Formula  Symmetry  System  Method  Remark  Surface energy σ [J m⁻²]
rock-salt HfN  Fm-3m  (001) surface, 20.4 Å film  PBEsol  doubtful: it includes the strain energy of another functional's geometry  1.71
(010) YSc2In2N5 surface  Imm2, #44  4.6 Å film  PET-MAD-S 1.6 (machine-learned potential)  -  1.09
PdAuSn6Bi2  P2  (001) surface, 5.9 Å film  PET-MAD-S 1.6 (machine-learned potential)  -  0.30
(110) Sn2S3Se surface  Imm2, #44  10.5 Å film  PBEsol  -  0.35
(0001) SnO2 surface  P3221, #154  14.6 Å film  PBE  doubtful: it includes the strain energy of another functional's geometry  0.75
(001) FeSb2 surface  Pnnm, #58  7.8 Å film  PBEsol  doubtful  1.30
(001) S-phase MgCuAl2 surface  -  10.6 Å film  PBE  doubtful: it includes the strain energy of another functional's geometry  1.36
SnGeO4  Cmmm  (010) surface, 13.3 Å film  SCAN  doubtful: it includes the strain energy of another functional's geometry  1.33